Simulation summary

Q: What does HSE06 on r2SCAN geometries give for In-doped 4H-SiC (P6₃mc, 1.0×10²¹ cm⁻³, 2.08% of C sites substituted) (ordered array of neutral impurities on hexagonal (h) sites, 4 nearest-neighbor Si, pure host's r2SCAN lattice, local symmetry 3m, spin-orbit coupling neglected) (remark: not checked against measurements; another form is close in energy, and other methods may prefer it)?
A: The dopant-induced shift of the lowest split conduction-band-edge level in the minority spin channel is -0.159 eV, the spectral weight, lowest split CBM level (minority spin) is 23 %, the doping-induced shift of the second-lowest level of the split conduction band edge (minority spin) is 0.077 eV and the spectral weight of the second-lowest CBM-derived level (minority spin) is 70 %.

Task: estimate the r2SCAN result for Ca hopping between interstitial positions in beta-trisilicon tetranitride (path: the lowest for long-range travel along one line, charge +2) (remark: not checked against measurements).
Answer: Em(ΔV/V0 = -1.5%, hydrostatic strain) 0.173 eV, Em(ΔV/V0 = +1.5%, hydrostatic strain) 0.150 eV, Em at -2% biaxial (001) in-plane strain 0.218 eV, Em at +2% biaxial (001) in-plane strain 0.119 eV, migration energy at -1% strain under uniaxial stress along [100] 0.169 eV and migration energy at +1% strain under uniaxial stress along [100] 0.155 eV